Relaxed structures from a DFT study of the reaction TiCl4 → TiCl3* + Cl* (dissociative adsorption) on bare AlN(10-10)

They can include metastable forms and reference structures, such as a clean host or a free molecule. Learned potentials proposed many of the starting structures, and made any amorphous part.

A slab (Al48Cl4N48Ti), relaxed in r2SCAN+rVV10 with the first 48 atoms held:
101
Lattice="10.556 0 0 -4.6852 8.7729 0 0 0 27.5" pbc="T T F"
N 8.3 0.931 6.001
N 0.482 2.393 6
N 3.22 3.856 6
N 5.958 5.318 6
N -1.861 6.78 6
N 0.877 8.242 6
Al 1.306 0.851 6.201
Al 4.044 2.313 6.201
Al 6.782 3.775 6.202
Al -1.037 5.237 6.201
Al 1.701 6.699 6.201
Al 4.439 8.161 6.201
Al 6.656 0.716 6.763
N 3.024 0.928 6.84
Al -1.162 2.178 6.763
N 5.762 2.39 6.84
Al 1.576 3.64 6.763
N -2.057 3.853 6.84
Al 4.313 5.102 6.763
N 0.681 5.315 6.84
Al -3.505 6.564 6.763
N 3.419 6.777 6.84
Al -0.767 8.026 6.763
N -4.399 8.239 6.84
N 6.92 0.221 8.64
N -0.898 1.683 8.64
N 1.84 3.146 8.64
N 4.577 4.608 8.64
N -3.241 6.07 8.64
N -0.503 7.532 8.64
Al -0.009 0.019 8.68
Al 2.728 1.482 8.68
Al 5.466 2.944 8.681
Al -2.352 4.406 8.681
Al 0.386 5.868 8.68
Al 3.124 7.33 8.68
Al 5.277 0.003 9.512
N 1.644 0.218 9.535
Al 8.015 1.465 9.512
N 4.381 1.68 9.535
Al 0.197 2.927 9.512
N 7.119 3.143 9.536
Al 2.934 4.389 9.512
N -0.699 4.605 9.535
Al 5.673 5.851 9.512
N 2.039 6.067 9.535
Al -2.146 7.314 9.512
N 4.777 7.529 9.535
Al 1.357 0.738 11.32
N 8.298 0.958 11.343
Al 4.109 2.208 11.32
N 0.466 2.407 11.303
N 3.217 3.876 11.303
Al -0.995 5.12 11.339
N 5.936 5.334 11.344
Al 1.775 6.599 11.338
N -1.883 6.795 11.318
N 0.877 8.269 11.318
Al 6.829 3.65 11.365
Al 4.516 8.052 11.364
Al 1.536 3.714 12.117
Al 6.638 0.744 12.204
N 3.026 0.923 12.158
Al -1.159 2.216 12.217
N 8.474 3.863 12.222
Al 4.279 5.12 12.219
N 0.654 5.366 12.167
Al -3.518 6.595 12.204
N 3.424 6.803 12.221
Al -0.766 8.024 12.189
N 5.71 2.401 12.273
N -4.38 8.288 12.273
N 1.844 3.137 13.846
Al 2.716 1.507 13.867
N 6.943 0.218 14.018
Al 0.399 5.844 14.04
N 7.305 6.05 14.018
N -0.501 7.527 13.997
N -0.824 1.673 14.098
Al 5.46 2.887 14.148
Al 8.213 4.356 14.092
N 4.544 4.541 14.099
Al 3.16 7.294 14.091
Al -4.644 8.765 14.148
Al 7.985 1.57 14.7
Al 5.602 5.935 14.7
Al 0.218 3.088 14.761
Al 2.789 4.459 14.771
N -0.694 4.604 14.795
N 2.037 6.063 14.795
Al -2.128 7.253 14.846
Al 0.633 8.727 14.845
N 7.114 3.098 14.871
N 4.817 7.509 14.871
N 1.802 0.281 14.995
N 4.245 1.583 14.99
Ti 3.066 0.851 16.429
Cl 1.873 3.163 16.686
Cl -2.063 7.072 17.014
Cl 0.736 8.575 17.016
Cl 2.923 1.078 18.658

A slab (Al48Cl4N48Ti), relaxed in r2SCAN+rVV10 with the first 48 atoms held:
101
Lattice="10.556 0 0 -4.6852 8.7729 0 0 0 27.5" pbc="T T F"
N 8.3 0.931 6.001
N 0.482 2.393 6
N 3.22 3.856 6
N 5.958 5.318 6
N -1.861 6.78 6
N 0.877 8.242 6
Al 1.306 0.851 6.201
Al 4.044 2.313 6.201
Al 6.782 3.775 6.202
Al -1.037 5.237 6.201
Al 1.701 6.699 6.201
Al 4.439 8.161 6.201
Al 6.656 0.716 6.763
N 3.024 0.928 6.84
Al -1.162 2.178 6.763
N 5.762 2.39 6.84
Al 1.576 3.64 6.763
N -2.057 3.853 6.84
Al 4.313 5.102 6.763
N 0.681 5.315 6.84
Al -3.505 6.564 6.763
N 3.419 6.777 6.84
Al -0.767 8.026 6.763
N -4.399 8.239 6.84
N 6.92 0.221 8.64
N -0.898 1.683 8.64
N 1.84 3.146 8.64
N 4.577 4.608 8.64
N -3.241 6.07 8.64
N -0.503 7.532 8.64
Al -0.009 0.019 8.68
Al 2.728 1.482 8.68
Al 5.466 2.944 8.681
Al -2.352 4.406 8.681
Al 0.386 5.868 8.68
Al 3.124 7.33 8.68
Al 5.277 0.003 9.512
N 1.644 0.218 9.535
Al 8.015 1.465 9.512
N 4.381 1.68 9.535
Al 0.197 2.927 9.512
N 7.119 3.143 9.536
Al 2.934 4.389 9.512
N -0.699 4.605 9.535
Al 5.673 5.851 9.512
N 2.039 6.067 9.535
Al -2.146 7.314 9.512
N 4.777 7.529 9.535
Al 1.373 0.737 11.348
N 8.287 0.955 11.324
Al 4.1 2.207 11.334
N 0.482 2.413 11.327
Al 6.838 3.656 11.349
N 3.21 3.874 11.318
Al -0.982 5.121 11.34
N 5.941 5.329 11.328
Al 1.764 6.582 11.34
N -1.874 6.804 11.325
Al 4.505 8.051 11.34
N 0.868 8.259 11.316
Al 6.633 0.738 12.185
N 3.033 0.962 12.238
Al -1.175 2.214 12.179
N 5.727 2.401 12.238
Al 1.567 3.684 12.194
N 8.481 3.873 12.214
Al 4.281 5.133 12.194
N 0.661 5.336 12.195
Al 7.028 6.595 12.179
N 3.412 6.806 12.195
Al -0.773 8.058 12.185
N -4.406 8.265 12.213
N 6.928 0.215 13.997
N -0.872 1.66 14.021
N 1.88 3.13 14.024
N 4.567 4.565 14.024
N 7.32 6.035 14.022
N -0.502 7.522 13.997
Al 2.712 1.441 14.063
Al 5.509 2.935 14.063
Al -2.332 4.365 14.091
Al 0.396 5.831 14.054
Al 3.148 7.301 14.054
Al -4.673 8.753 14.091
Al 7.967 1.568 14.658
Al 0.156 3.045 14.664
Al 5.597 5.95 14.664
Al -2.205 7.411 14.658
N 1.666 0.191 14.846
N 7.129 3.109 14.846
Al 2.861 4.526 14.822
N -0.684 4.583 14.835
N 2.023 6.095 14.783
N 4.786 7.504 14.834
Al 0.641 8.685 14.842
N 4.408 1.63 15.036
Ti 4.329 1.778 16.931
Cl 3.187 3.92 16.975
Cl 0.82 8.352 17.013
Cl 2.675 0.878 18.082
Cl 5.997 2.65 18.083

A slab (Al48Cl4N48Ti), relaxed in r2SCAN+rVV10 with the first 48 atoms held:
101
Lattice="10.556 0 0 -4.6852 8.7729 0 0 0 27.5" pbc="T T F"
N 8.3 0.931 6.001
N 0.482 2.393 6
N 3.22 3.856 6
N 5.958 5.318 6
N -1.861 6.78 6
N 0.877 8.242 6
Al 1.306 0.851 6.201
Al 4.044 2.313 6.201
Al 6.782 3.775 6.202
Al -1.037 5.237 6.201
Al 1.701 6.699 6.201
Al 4.439 8.161 6.201
Al 6.656 0.716 6.763
N 3.024 0.928 6.84
Al -1.162 2.178 6.763
N 5.762 2.39 6.84
Al 1.576 3.64 6.763
N -2.057 3.852 6.84
Al 4.313 5.102 6.763
N 0.681 5.315 6.84
Al -3.505 6.564 6.763
N 3.419 6.777 6.84
Al -0.767 8.026 6.763
N -4.399 8.239 6.84
N 6.92 0.221 8.64
N -0.898 1.683 8.64
N 1.84 3.146 8.64
N 4.577 4.608 8.64
N -3.241 6.07 8.64
N -0.503 7.532 8.64
Al -0.01 0.019 8.68
Al 2.728 1.482 8.68
Al 5.466 2.944 8.681
Al -2.352 4.406 8.681
Al 0.386 5.868 8.68
Al 3.124 7.33 8.68
Al 5.277 0.003 9.512
N 1.644 0.218 9.535
Al 8.015 1.465 9.512
N 4.381 1.68 9.535
Al 0.197 2.927 9.512
N 7.119 3.143 9.536
Al 2.934 4.389 9.512
N -0.699 4.605 9.535
Al 5.673 5.851 9.512
N 2.038 6.067 9.535
Al -2.146 7.314 9.512
N 4.776 7.529 9.535
N 8.281 0.952 11.326
Al 4.093 2.194 11.346
N 0.463 2.414 11.338
Al 6.852 3.668 11.347
N 3.203 3.869 11.321
N 5.955 5.339 11.321
Al 1.736 6.586 11.299
N -1.868 6.808 11.338
Al 4.513 8.069 11.298
N 0.871 8.27 11.326
Al 1.358 0.733 11.359
Al -0.968 5.128 11.359
N 3.424 6.766 12.084
Al 6.611 0.8 12.197
N 2.996 0.951 12.226
Al 9.359 2.208 12.215
N 5.734 2.442 12.197
Al 1.568 3.669 12.205
N -2.06 3.888 12.226
Al 4.321 5.088 12.198
N 0.697 5.356 12.248
Al 7.031 6.586 12.205
Al -0.773 8.072 12.215
N 6.113 8.249 12.248
Al 3.091 7.392 13.733
N 6.913 0.234 13.999
N 9.649 1.643 14.043
N 1.847 3.14 14.038
N 4.593 4.578 14.023
N 7.315 6.061 14.038
N -0.465 7.517 14.043
Al 2.745 1.436 14.105
Al 5.496 2.887 14.087
Al -2.324 4.367 14.105
Al 0.411 5.851 14.1
Al 5.86 8.762 14.1
Al 0.134 3.02 14.687
Al -2.188 7.418 14.688
N 4.38 1.667 14.843
N 7.131 3.136 14.843
N 2.219 6.143 14.832
N 4.613 7.421 14.832
Al 5.235 0.098 14.883
N 1.628 0.175 14.861
Al 7.96 1.553 14.883
Al 2.961 4.354 14.856
N -0.654 4.594 14.861
Al 5.686 5.811 14.855
Ti 3.335 6.932 16.208
Cl 8.491 0.584 16.924
Cl 1.061 7.889 16.924
Cl 2.867 4.51 17.091
Cl 5.606 5.973 17.091
